{"compound": "InP (indium monophosphide)", "system": "point defect Pt_In, N_defect = 1e20 cm^-3, charge state -1, free-carrier scattering omitted", "method": "HSE06 (partly with r2SCAN force constants) + T-matrix and Boltzmann transport", "remark": "the same calculation in r2SCAN missed its lab check on dopants that give free carriers; the defect's scattering is probably a little low; rough, as its electronic state depends on the k-points; the force constants are rough", "mean phonon-defect scattering rate from the force-constant change alone (0.5 THz) [ns⁻¹]": 0.087, "mean phonon-defect scattering rate from the force-constant change alone (1 THz) [ns⁻¹]": 2.4, "mean phonon-defect scattering rate from the force-constant change alone (1.5 THz) [ns⁻¹]": 57, "mean phonon-defect scattering rate from the force-constant change alone (2 THz) [ns⁻¹]": 58, "mean phonon-defect scattering rate from the force-constant change alone (3 THz) [ns⁻¹]": 63}
{"compound": "R-type MoS₂ homobilayer switching from AbA BcB to AbA CaC stacking by interlayer sliding", "system": "biaxial strain ε = -1%, site order: bottom to top, uppercase = anion", "method": "r2SCAN+rVV10", "remark": "not checked against measurements", "peak interlayer shear stress [MPa]": 453, "2D elastic constant C11 of one layer [N/m]": 155.1, "2D elastic constant C12 of one layer [N/m]": 38.1}
{"compound": "Ge–O bond cleavage in GeF₃-OSiH₃ (a cluster model of SiGe oxide) by HF and H₃O⁺ in aqueous solution", "system": "1 M pre-complexed etchant, +3 explicit H2O, associative route", "method": "PBE0-D3(BJ)/SMD//B3LYP-D4", "remark": "this method missed its lab check; no saddle was found, so a constrained structure stands in for it; in ωB97M-V/SMD it lies below a neighboring minimum, so is no barrier from that side", "Gibbs energy of the first transition state relative to the separated reactants (Ge-F forms and H transfer, 25 °C) [kJ/mol]": 34.8}
{"compound": "cubic Ir (iridium)", "space_group": "Fm3̄m", "system": "Ti_Ir–Ti_Ir defect pair, supercell, N_sites = 108", "method": "DFT-r2SCAN", "remark": "this method missed its lab check on indium's pairs in Cu and Ag; the interaction reaches far, so further shells and periodic images may matter", "binding energy (of the most stable configuration found, positive if they attract) [eV]": -0.069}
{"compound": "SiH₃N(CH₃)₂(ads) on Mo(321)", "method": "rev-vdW-DF2", "remark": "this method missed its lab check on binding energies; some starts fell apart, so it may be short-lived", "harmonic free energy of adsorption at 10 Pa (200 °C) [eV]": -1.59, "harmonic free energy of adsorption at 10 Pa (300 °C) [eV]": -1.29, "harmonic free energy of adsorption at 10 Pa (400 °C) [eV]": -0.99}
{"compound": "atomic zinc overlayer on the tungsten (110) surface", "system": "1.14 nm² surface supercell", "method": "rev-vdW-DF2", "remark": "lies above a mixture of thinner and denser layers in rev-vdW-DF2", "work function (2.6 per nm²) [eV]": 4.61, "mean Bader charge per adsorbate (2.6 per nm²) [e]": -0.06, "work function (5.3 per nm²) [eV]": 4.50, "mean Bader charge per adsorbate (5.3 per nm²) [e]": -0.07, "work function (7.9 per nm²) [eV]": 4.43, "mean Bader charge per adsorbate (7.9 per nm²) [e]": -0.07}
{"compound": "zinc-blende SiGe", "space_group": "F-43m", "system": "V migration by the interstitial mechanism, an ordered alloy, path: the lowest for long-range travel, charge +2", "method": "DFT-PBEsol", "remark": "a doubtful electronic state; not checked against measurements", "migration barrier [eV]": 1.36, "migration volume (positive if pressure raises the barrier) [Å³]": 10.5, "slope of the migration barrier with tensile biaxial strain in the (001) plane (minimum over orientations) [meV/%]": -66, "slope of the migration barrier with tensile biaxial strain in the (001) plane (maximum over orientations) [meV/%]": -66, "slope of the migration barrier with tensile strain under uniaxial stress along [110] (minimum over orientations) [meV/%]": -43, "slope of the migration barrier with tensile strain under uniaxial stress along [110] (maximum over orientations) [meV/%]": -20}
{"compound": "rutile-type TiO₂–HfO₂ superlattice with (101) interfaces", "system": "alternating 2 and 1 cation planes, relaxed to zero stress, space group P21/c, ideal rutile axes, single-domain response at constant strain and 0 K", "method": "r2SCAN+rVV10 with PBEsol's Born charges and ε∞", "remark": "this method missed its lab check; the rutile cell can't hold a distortion that may lower it; undoped rutile TiO2 comes out much too soft", "mean static permittivity": 166, "static permittivity normal to the layers": 77.2, "static permittivity along a": 134, "static permittivity along b": 230, "static permittivity along c": 134}
{"compound": "amorphous In-Ga-O with In:Ga = 3:1", "system": "In atom (bonded to 6 O; 2.91 Å from the defect) at interstitial H (charge +1; as a hydroxyl; nearest metals In at 2.5 Å, In at 2.6 Å, In at 2.8 Å, In at 2.9 Å and In at 2.9 Å)", "method": "LAK on r2SCAN geometries", "remark": "such values missed their lab check, which had only other elements; a learned potential made the glass", "quadrupole coupling C_Q of ¹¹⁵In [MHz]": 138}
{"compound": "gas-phase ion-pair formation e⁻ + SnMeBr3 → SnMeBr2⁺ + Br⁻ + e⁻", "method": "ωB97M-V//ωB97X-D3(BJ)", "remark": "not checked against measurements", "thermochemical threshold energy at 0 K [eV]": 7.48}
{"compound": "gas-phase dissociative ionization e⁻ + MoMeF4 → MoMeF3 + F⁺ + 2 e⁻", "method": "r2SCAN-D4//ωB97X-D3(BJ)", "remark": "not checked against measurements", "thermochemical threshold energy at 0 K [eV]": 21.90}
{"compound": "gas-phase dissociative ionization e⁻ + Ti(NMe2) → Ti + NMe2⁺ + 2 e⁻", "method": "r2SCAN-D4//ωB97X-D3(BJ)", "remark": "not checked against measurements; a ground state's spin is unsure; the ion is taken intact, though it has a lower isomer", "thermochemical threshold energy at 0 K [eV]": 12.08}
{"compound": "gas-phase reaction MoH2Cp2 + Si(NH2)4 → MoH2(NHSi(NH2)3)Cp + CpH", "system": "second reactant: a molecular model of an amino group; surface modeled: silicon nitride", "method": "ωB97X-D3(BJ)", "Mo-C distance (reacting bond in the first reactant) [Å]": 2.22, "Mo-C Mayer bond order (reacting bond in the first reactant)": 2.41, "Hirshfeld charge on the Mo in the first reactant [e]": 0.35, "H-N distance (reacting bond in the second reactant) [Å]": 1.01, "H-N Mayer bond order (reacting bond in the second reactant)": 0.95}
{"compound": "a-InGaZnO₄ at a low density of 5.24 g/cm³", "system": "Ga atom (neighbours O at 1.81, 1.83 and 1.85 Å; H at 1.64 Å; nearest metal Zn at 2.74 Å; 1.64 Å from the defect) at an O vacancy holding one H (charge -1; as H on metal; the missing O was bonded to 2 Ga and 1 Zn; nearest metals Ga at 1.8 Å, Ga at 1.9 Å, Zn at 2.4 Å, Zn at 3.1 Å and Zn at 3.3 Å)", "method": "LAK ΔSCF on r2SCAN geometries", "remark": "not checked against measurements; a learned potential made the glass; metals trap two of the electrons, and in HSE06 such forms are almost never as stable as charge +1; without the cell's charged background, about 0.2 eV higher per unit of positive charge", "core-level Ga 2p binding-energy shift (relative to its element's mean in the defect-free film) [eV]": 0.16}
{"compound": "F diffusion into the Si-terminated C54-TiSi₂(111) surface", "system": "axes a < b < c, the most weakly bound atom of an adsorbed layer of 4.4 F atoms/nm² (3 per cell), with the others left on the surface, from its most stable site on the surface to that up to 2.15 Å deep", "method": "BEEF-vdW + harmonic transition-state theory on rescaled rev-vdW-DF2 geometries and vibrations", "remark": "not checked against measurements; the clean surface is partly reconstructed; metastable, as a structure with another adatom moved lies lower; a lower route may have been missed; the saddle leads to a state with another adatom moved", "log10 of the rate constant in s⁻¹ (200 °C)": -21.0, "log10 of the rate constant in s⁻¹ (300 °C)": -15.3, "log10 of the rate constant in s⁻¹ (400 °C)": -11.2}
{"compound": "(2×1)-reconstructed Si(100) with OH/H-capped dimers (one of each per dimer), every OH on the same side of the row", "system": "etch step (*Si)2(*SiH)Si(OH) + H2O(g) → (*Si)(*SiH)Si(OH)2 + *SiH (H2O breaking the Si-Si back bond), surface unit cell of 1.18 nm²", "method": "rev-vdW-DF2//r2SCAN+rVV10", "remark": "not checked against measurements", "adsorption energy before reaction (negative if bound) [eV]": -0.65, "reaction energy (from the separated reactants to the product) [eV]": -0.50}
{"compound": "interstitially incorporated Al in amorphous Al₂O₃", "system": "charge +1, Fermi level at the gap centre, ⟨lowest-energy site⟩ averaged over the simulation cells", "method": "DFT-r2SCAN", "remark": "not checked against measurements; a learned potential made the glass", "solution energy (against bulk Al) [eV]": -0.18, "solution energy (against a free Al atom) [eV]": -3.77}
{"compound": "hydroxylated monoclinic HfO2(-111), with 2.3 terminal OH and 2.3 bridging OH per nm²", "system": "C atom (bonded to H, O and C) of intact adsorbed benzaldehyde, coverage 0.76 per nm²", "method": "r2SCAN on r2SCAN+rVV10 geometries", "remark": "less sure, as electrons probably drifted into a level that the hole pulls down", "Bader charge of C (with the core hole, counting its charge) [e]": -0.14, "adsorbate's gain of Bader electrons with the core hole (which overstates the charge transfer)": 0.26}
{"compound": "α-cristobalite SiO2(101) with 4.9 single silanols per nm²", "system": "reaction O-SiH2(NHtBu)* + NH3 → O-SiH2(NH2)* + tBuNH2 (co-reactant's ligand exchange; following O-H* + SiH2(NHtBu)2 → O-SiH2(NHtBu)* + tBuNH2; the grafted Si is bonded to one O of the surface), 1.63 nm² cell", "method": "HSE06-D3(BJ)//r2SCAN+rVV10", "remark": "not checked against measurements", "adsorption energy before reaction (negative if bound) [eV]": -0.68, "reaction energy (from the separated reactants to the separated products) [eV]": 0.45, "reaction energy (from the separated reactants to the separated products, at the best site found) [eV]": 0.17}
{"compound": "W(CO)₆ adsorbed on the clean TiN(100) surface", "system": "molecular adsorbate, areal density 0.86 nm⁻²", "method": "rev-vdW-DF2", "remark": "the same calculation in r2SCAN+rVV10 missed its lab check", "adsorption energy (negative if bound) [eV]": -1.14}
{"compound": "WF₆ + AlH(CH₃)₂ → WHF₅ + Al(CH₃)₂F (gas-phase ligand exchange)", "method": "ωB97X-D3(BJ)", "W-F distance (reacting bond in the first reactant) [Å]": 1.84, "W-F Mayer bond order (reacting bond in the first reactant)": 1.09, "Hirshfeld charge on the W in the first reactant [e]": 0.99, "Al-H distance (reacting bond in the second reactant) [Å]": 1.59, "Al-H Mayer bond order (reacting bond in the second reactant)": 0.94, "Hirshfeld charge on the Al in the second reactant [e]": 0.55}
{"compound": "Cu native-oxide surrogate, Cu₂O(100) with 5.6 bridging OH per square nanometer", "system": "reaction O-H* + MoCl5 → O-MoCl4* + HCl at a full inhibitor layer of bis(dimethylamino)dimethylsilane (bound by SiMe2(NMe2)2 + H* → SiC4H12N* + C2H7N; 1.4 per nm²), 1.43 nm² surface unit cell", "method": "r2SCAN+rVV10", "remark": "an unconfirmed saddle", "reacting H-Cl distance at the transition state [Å]": 1.55, "reacting Mo-O distance at the transition state [Å]": 1.95, "reacting O-H distance at the transition state [Å]": 1.24, "reacting Mo-Cl distance at the transition state [Å]": 3.79}
{"compound": "CuAu-I ordered InGaAs₂", "system": "point defect Ir_Ga, total magnetic moment 0 μB for q = +2 and 1 μB for q = +1", "method": "DFT-r2SCAN", "remark": "one charge would lose its carrier to a band", "mass-weighted displacement ΔQ between the charge states (+2/+1) [amu^½ Å]": 2.63, "largest displacement of an atom between the charge states (+2/+1) [Å]": 0.10}
{"compound": "the reaction RuCl(CO)3* → RuCl(CO)2* + CO* on Ru/Si-terminated CsCl-type RuSi(110)", "method": "RPBE//rev-vdW-DF2", "remark": "this method puts whole depositions too far uphill", "reaction energy (each species adsorbed separately) [eV]": -0.65}